[DFT-PBEsol] Fe2As2O7 in C2/m: bulk modulus = 134 GPa